Calculated properties

With MACE-MPA-0 (machine-learned potential), we obtain for a neutral Cl-on-Br antisite defect in a sheet of Ti<sub>2</sub>N<sub>2</sub>ClBr (24-atom supercell, elemental reference states) an E<sub>f</sub> of -0.4 eV.

Calculations on a 2D form of ordered Mg<sub>0.5</sub>Cd<sub>0.5</sub>Cl<sub>2</sub> [C2/m] (1 layer thick) with PBE+D3(BJ) yield a conduction band minimum below the vacuum level of 3.7 eV.